When AlZr₂NbO₈ [I-4] ([001] axis strained uniaxially by -3%) is calculated with HSE06@PBE, the calculated VBM–CBM gap is 4.84 eV.